AgCuS (Cmcm, no. 63) was studied in r²SCAN+rVV10, where its heat of formation equals -0.16 eV atom⁻¹.

Within DFT-r2SCAN, Rh4CdZn4 (I4mm, no. 107) is found to have a heat of formation of -0.36 eV atom⁻¹.

Within r²SCAN+rVV10, Zn11Sn3Ge4Sb2Te10 (I-4m2, no. 119) is found to have a heat of formation of -0.35 eV atom⁻¹.

Within DFT-r2SCAN, La12V6Sn (R-3, no. 148) is found to have a heat of formation of 0.12 eV atom⁻¹.

Within r²SCAN+U+rVV10, Bi3Fe2SbO10 (Pnnm, no. 58) is found to have a heat of formation of -1.56 eV atom⁻¹.

Within DFT-r2SCAN, ZrTa5C2 (C2, no. 5) is found to have a heat of formation of -0.38 eV atom⁻¹.

GaZrO4 (P-1, no. 2) was studied in DFT-r2SCAN, where its heat of formation equals -2.66 eV atom⁻¹.

Within DFT-r2SCAN, Ca4AuSb3 (Fdd2, no. 43) is found to have a heat of formation of -1.06 eV atom⁻¹.

Within revTPSS, Fe4Ga3Ge (Im-3m, no. 229) is found to have a heat of formation of -0.13 eV atom⁻¹.

Within r²SCAN+U, MgNiCo3O8 (R-3m, no. 166) is found to have a heat of formation of -1.28 eV atom⁻¹.

CaHfGe2 (Pmmn) was studied in DFT-r2SCAN, where its heat of formation equals -0.62 eV atom⁻¹.

Within DFT-r2SCAN, HgZnF4 (I41/a, no. 88) is found to have a heat of formation of -2.08 eV atom⁻¹.